## AlIr$_{2}$O$_{6}$ (aluminum iridium oxide) (#150), (10-10)-oriented surface
RPBE results
O adsorption energy (RPBE): 1.926 eV
energy of adsorption of OOH (GGA-RPBE): 3.20 eV
RPBE adsorption energy of O relative to that of OOH: -1.28 eV

## L12 FePd$_{3}$ (111) surface
RPBE results
O adsorption energy (RPBE): 0.819 eV

## intermetallic Li$_{2}$BaAu$_{3}$ (110) surface (#63)
RPBE results
remark: relaxed again to a volume 11% larger than its try's
O adsorption energy (RPBE): -1.24 eV

## WSi (P4/nmm), (001) surface
RPBE results
O adsorption energy (RPBE): -0.11 eV
C adsorption energy (RPBE): 1.70 eV
carbon adsorption energy minus oxygen adsorption energy calculated with the RPBE functional: 1.81 eV

## Sc$_{5}$Sb$_{3}$S (10-10) surface (#193), slab: large
RPBE results
O adsorption energy (RPBE): -2.95 eV

## orthorhombic YNiO$_{3}$ perovskite (112) surface
RPBE results
O adsorption energy (RPBE): 2.36 eV
Cl adsorption energy (RPBE): 0.16 eV
oxygen adsorption energy minus chlorine adsorption energy calculated with the RPBE functional: 2.19 eV

## Hf2Zr3N4 (P-3m1), (10-13) surface
RPBE results
O adsorption energy (RPBE): -3.39 eV
C adsorption energy (RPBE): 0.89 eV
carbon adsorption energy minus oxygen adsorption energy calculated with the RPBE functional: 4.28 eV

## Pd$_{5}$TlAs (palladium thallium arsenide) (#123)
RPBE results
remark: +2.04 eV on another face
O adsorption energy (RPBE): 1.691 eV

## intermetallic La$_{2}$Ni$_{3}$ (010) surface (#64)
RPBE results
O adsorption energy (RPBE): -2.62 eV
C adsorption energy (RPBE): 1.87 eV
carbon adsorption energy minus oxygen adsorption energy calculated with the RPBE functional: 4.486 eV

## SrPd (Cmcm), (010) surface
RPBE results
O adsorption energy (RPBE): -0.30 eV

## intermetallic Nb$_{3}$W$_{5}$ (#160), slab: large
RPBE results
remark: −1.96 eV on another face
O adsorption energy (RPBE): -1.46 eV

## Ti$_{4}$ZnN$_{2}$ (titanium zinc nitride) (#166), (0001)-oriented surface, slab: large
RPBE results
O adsorption energy (RPBE): -2.928 eV

## PdAsS (100) surface (#198)
RPBE results
O adsorption energy (RPBE): 1.45 eV
energy of adsorption of OH (GGA-RPBE): 0.35 eV
RPBE adsorption energy of O relative to that of OH: 1.10 eV

## HfNb$_{4}$Sb$_{4}$ (hafnium niobium antimonide) (#87), (110)-oriented surface
RPBE results
O adsorption energy (RPBE): -0.733 eV

## intermetallic IrCuAl$_{2}$ (110) surface (#67)
RPBE results
O adsorption energy (RPBE): -0.76 eV
energy of adsorption of OH (GGA-RPBE): -0.75 eV
RPBE adsorption energy of O relative to that of OH: -0.01 eV

## BiPdS (bismuth palladium sulfide) (#198), (100)-oriented surface
RPBE results
O adsorption energy (RPBE): 1.84 eV
energy of adsorption of CO (GGA-RPBE): -0.35 eV
RPBE adsorption energy of O relative to that of CO: 2.18 eV

## HfBeSi (hafnium beryllium silicide) (#194), (11-20)-oriented surface
RPBE results
O adsorption energy (RPBE): -2.53 eV

## SrTh3As4 (Pmmm), (010) surface
RPBE results
O adsorption energy (RPBE): -1.22 eV
energy of adsorption of CO (GGA-RPBE): -0.59 eV
RPBE adsorption energy of O relative to that of CO: -0.63 eV

## ordered Fe$_{3}$Sn$_{0.5}$Si$_{0.5}$ (001) surface (#123), slab: large
RPBE results
remark: relaxed again to a c axis 8% shorter than its try's
O adsorption energy (RPBE): -0.602 eV

## Tb4Pt3Zn (Pmm2), (100) surface, slab: large
RPBE results
O adsorption energy (RPBE): -2.76 eV

## ZrNiZn4 (Pmma), (001) surface
RPBE results
O adsorption energy (RPBE): -2.05 eV
energy of adsorption of CO (GGA-RPBE): -1.68 eV
RPBE adsorption energy of O relative to that of CO: -0.36 eV

## hexagonal Ni$_{3}$N (11-21) surface
RPBE results
O adsorption energy (RPBE): 0.06 eV
energy of adsorption of CO (GGA-RPBE): -1.81 eV
RPBE adsorption energy of O relative to that of CO: 1.87 eV

## CdAl4As4Se (R3m), (11-20) surface
RPBE results
O adsorption energy (RPBE): 0.27 eV
energy of adsorption of CO (GGA-RPBE): -0.38 eV
RPBE adsorption energy of O relative to that of CO: 0.65 eV

## SrCu$_{4}$As$_{2}$ (strontium copper arsenide) (#166)
RPBE results
remark: −1.25 eV and +0.19 eV on other faces
O adsorption energy (RPBE): 0.18 eV